First-principles data

With HSE06, we obtain for a F dopant on an O site adjacent to a Sc dopant on a Zr site (FO–ScZr) in m-ZrO2 (charge +1, spin 1/2, on the O site with 3 Zr at a mean 2.09 Å, about C1 symmetry, nucleus: Zr with 7 O at 2.04 to 2.26 Å, 2.26 Å from the atom with the most spin) a quadrupole coupling eQVzz/h of ⁹¹Zr of -36.3 MHz, a field-gradient asymmetry η of 0.49, a net spin on the atom (in its Voronoi cell) of -0.013 electrons, a net s spin on the atom (in its PAW sphere) of -0.002 electrons, a net p spin on the atom (in its PAW sphere) of -0.001 electrons and a net d spin on the atom (in its PAW sphere) of -0.010 electrons.